Computed values

HSE12s gives Pt substituting for Ni in Nb6NiAu (Pm-3) (1 in 4) a density of states within about 0.4 eV of the Fermi level of 0.945 states/eV per atom.

r²SCAN gives germanium at the bismuth position in Sr$_4$GaBi (C2/c, no. 15) (1 in 4) a lattice constant a of 10.41 Å, a lattice constant b of 14.90 Å, a lattice constant c of 7.282 Å, a mean distance from the doped site to its 8 nearest neighbours of 3.392 Å and a change in volume per atom of -1.477 %.

rev-vdW-DF2 gives barium at the strontium position in SrMgInAl$_2$ (Imm2, no. 44) (1 in 9) (remark: doubtful: it includes the strain energy of another functional's geometry) a substitution energy of -0.1 eV.

MACE-MPA-0 (machine-learned potential) predicts that a neutral Mg-on-Y antisite in Mg3Y3IrPt2 (P31m) (27-atom cell, from the pure elements) has a formation energy of 0.9 eV.

DFT-LDA gives indium at the cadmium position (site 6 of 6) in CdS (Cm, no. 8) (1 in 18) (remark: doubtful: it includes the strain energy of another functional's geometry) a substitution energy of 0.8 eV.

HSE gives V substituting for Hf in SrHfO3 (R-3c) (1 in 6) a computed gap between filled and empty levels of 2.641 eV, a net spin moment of the cell of 1 μB and a largest spin moment on one atom of 0.857 μB.

r2SCAN+D3(BJ)-ATM gives a neutral boron interstitial in Mg$_2$Ga (R32, no. 155) (24-atom cell) a density of states within about 0.4 eV of the Fermi level of 0.350 states/eV per atom.

GGA-PBEsol predicts that LiScPdSn (F$\bar{4}$3m, no. 216) has an elastic constant C44 of 85.65 GPa, a Poisson's ratio (Hill average) of 0.264, a longitudinal speed of sound in a polycrystal of 5.083 km/s, a transverse speed of sound in a polycrystal of 2.877 km/s and an elastic Debye temperature of 372.5 K.

HSE12s predicts that AgAu$_2$Sn (Cmc2$_1$, no. 36) (remark: doubtful: it relaxed to a cell whose proportions differ from the given one's by over 8%) has a density of states within about 0.4 eV of the Fermi level of 0.239 states/eV per atom.

AM05 gives phosphorus at the selenium position (site 2 of 2) in Pb$_8$SSe$_6$Te (Cmmm, no. 65) (1 in 12) (remark: doubtful: it includes the strain energy of another functional's geometry) a substitution energy of 2.0 eV.

BEEF-vdW gives a neutral uranium monovacancy in U$_4$Re$_7$Si$_6$ (Im$\bar{3}$m, no. 229) (34-atom cell) a density of states within about 0.4 eV of the Fermi level of 0.927 states/eV per atom.

vdW-DF3-opt1 predicts that Zn$_2$Sn$_2$PBi$_3$ (C2, no. 5) has a density of states within about 0.4 eV of the Fermi level of 0.124 states/eV per atom.

GGA-PBEsol predicts that a neutral palladium monovacancy in NpPd$_3$ (Pm$\bar{3}$m, no. 221) (32-atom cell) has a density of states within about 0.4 eV of the Fermi level of 1.895 states/eV per atom, a net spin moment of the cell of 0.000 μB and a largest spin moment on one atom of 3.192 μB.

BEEF-vdW gives the (100) surface of Ni2ZrGe2 (I4/mmm) (5.7 Å film) a density of states within about 0.2 eV of the Fermi level of 0.770 states/eV per atom.

PET-OMAD-S (machine-learned potential) gives nitrogen at the carbon position in Nb$_4$AuSiC$_2$ (P$\bar{6}$m2, no. 187) (1 in 8) a substitution energy of -1.0 eV.

LDA+SOC gives an ultrathin sheet of TiSe$_2$ (P6$_3$/mmc, no. 194) (2 layers) a density of states within about 0.2 eV of the Fermi level of 0.402 states/eV per atom.

HSE gives a (100) film of Hf4Fe (about 12 Å thick, with Zr for the outermost Hf) a work function of 3.5 eV.

N12 gives a neutral F interstitial in Na5HCl4 (I4/mmm) (30-atom cell, from the pure elements) (remark: doubtful: it includes the strain energy of another functional's geometry) a formation energy of -0.8 eV.

GGA-PBEsol gives CsHgTlCl6 (P312) a bulk modulus of 15 GPa.

optB88-vdW gives sodium at the rubidium position (site 1 of 3) in Rb$_3$KAu$_2$Sb$_2$ (Pm, no. 6) (1 in 12) (remark: doubtful: it includes the strain energy of another functional's geometry) a substitution energy of 0.4 eV.

HSE gives the (110) facet of perite (PbBiO$_2$Cl) (15.3 Å film) a surface energy of 0.3 J/m².

MACE-MPA-0 (machine-learned potential) gives Cs$_3$RbPd$_2$H$_4$ (Amm2, no. 38) a volume of 27 Å³ per atom.

optPBE-vdW predicts that a neutral Ti vacancy in TiTaCr4 (F-43m) (24-atom cell, from the pure elements) (remark: doubtful: it includes the strain energy of another functional's geometry) has a formation energy of 4.6 eV.

HSE predicts that Mn$_6$Co$_5$Ni (001) (Immm, no. 71) (6.0 Å film) (remark: doubtful) has a spin polarisation near the Fermi level of 11.69 %.

r²SCAN gives Nb$_5$V (C2/m, no. 12) a density of states within about 0.2 eV of the Fermi level of 1.489 states/eV per atom.

EV93 predicts that V$_2$Mo$_7$ (P$\bar{3}$m1, no. 164) has a density of states within about 0.4 eV of the Fermi level of 0.577 states/eV per atom.

HISS predicts that Fe$_7$Si (100) (I4/mmm, no. 139) (7.9 Å film) (remark: doubtful) has a work function of 4.7 eV.

GGA-PBEsol gives a neutral zirconium monovacancy in a sheet of ZrTe (36-atom cell) (remark: doubtful) a work function of 3.8 eV.

vdW-DF2 predicts that tin at the selenium position (site 1 of 2) in epsilon-InSe (1 in 16) (remark: doubtful: the moment doesn't fit the electron count, so bands are partly filled on this k-mesh) has a computed gap between filled and empty levels of 0.000 eV.

r²SCAN gives a neutral tellurium self-interstitial in Y$_{10}$Sn$_3$Te$_3$ (P$\bar{6}$2m, no. 189) (32-atom cell, from the pure elements) a formation energy of -2.4 eV.

r²SCAN predicts that CdSb$_2$ (0001) (P$\bar{3}$m1, no. 164) (11.0 Å film) has a computed band gap of 0.0 eV.

DFT-LDA predicts that Ba$_2$CaFeO$_6$ (110) (Fm$\bar{3}$m, no. 225) (11.5 Å film) has a density of states within about 0.2 eV of the Fermi level of 0.503 states/eV per atom, a spin polarisation near the Fermi level of -60.90 % and a largest spin moment on one atom of 2.210 μB.